Simulation summary

Calculations on a Mo-for-Cu substitution (Mo$_{Cu}$) in Ag$_{2}$CuPO$_{4}$ in P1 with the study of a defect (r2SCAN, against HSE06's band edges) yield a defect formation energy for a midgap Fermi level, minimized over the allowed atomic chemical potentials of 5.30 eV.
With HSE06 with spin-orbit coupling, we obtain for ordered Mg$_{0.2}$Zn$_{0.8}$Te in P3m1 a difference between the direct and fundamental band gaps (HSE06+SOC) of 0.00 eV and a spin–orbit lowering of the HSE06 gap E$_{g}$ of 0.31 eV.
Calculations on CaAl$_{2}$Si$_{6}$O$_{16}$ in P1 with r²SCAN yield an E$_{form}$ of -3.10 eV per atom. When CaAl2Si6O16 (phase not stated) is measured, the formation enthalpy is -3.171 eV/atom (298 K).
Calculations on Hf$_{2}$AsTe$_{2}$ in R$\bar{3}$m with PBEsol yield a V/N of 24.8 Å^3/atom.
Calculations on HfZr2O in Pnna with r²SCAN yield a theoretical bandgap energy of 0.00 eV.
With HSE06, we obtain for BaZn$_{2}$O$_{3}$ in Immm a theoretical bandgap energy of 3.20 eV.
With r²SCAN, we obtain for Ba$_{2}$Pd$_{5}$Ge$_{4}$ in Cmce an E$_{form}$ of -0.71 eV per atom.
With r²SCAN, we obtain for a (100) slab of Nd$_{2}$Nb$_{3}$Si$_{4}$ in P2$_{1}$/c a work function of 3.92 eV.
With r²SCAN, we obtain for a (112) slab of D022 TaAl$_{3}$ in I4/mmm a work function of 4.36 eV. Experimentally, TaAl3 (phase not stated) has a work function of 3 eV (1500 K, approximate).
Calculations on a (60$\bar{1}$) slab of Fe$_{8}$Ni in C2/m with r²SCAN yield a surface formation energy of 2.53 J/m2.
Calculations on Li$_{4}$PdSn in P3m1 with r²SCAN yield a theoretical bandgap energy of 0.00 eV.
With r2SCAN+rVV10, we obtain for Tb$_{6}$HgSe$_{4}$ in Cmcm an E$_{form}$ of -1.64 eV per atom.
With r²SCAN, we obtain for a Se interstitial defect (Se$_{i}$) in Y$_{2}$Ru$_{2}$O$_{7}$ in Fd$\bar{3}$m a binding energy E$_{b}$ of one inserted Se atom of -4.39 eV, a volume change on inserting one Se atom of 14.8 Å^3 and a change in total magnetic moment of the cell on adding one Se atom of 2 Bohr magnetons.
Calculations on SrCuBi in P63/mmc with r2SCAN+rVV10 yield an elongation of the Wulff shape of 1, a flatness of the equilibrium crystal habit of 1.04, a surface area fraction of the dominant form on the equilibrium crystal shape of 48 %, a mean specific surface energy of the Wulff polyhedron of 0.82 J/m2, a formation energy ΔE$_{f}$ for a 5 nm crystallite of -0.467 eV per atom and a sphericity of the Wulff shape of 0.96.
With r²SCAN, we obtain for ordered AgGaSe$_{0.5}$S$_{1.5}$ in C2 an ionisation energy of a hydrogen-like donor of 25.8 meV, a hydrogenic donor radius of 29.4 angstrom and a total (electronic + ionic) dielectric constant ε$_{0}$ for screening of a point charge of 9.5.
Calculations on SrThP2 in P63/mmc with r²SCAN yield a clamped-ion permittivity ε$_{∞}$ computed with the r2SCAN functional of 10.76.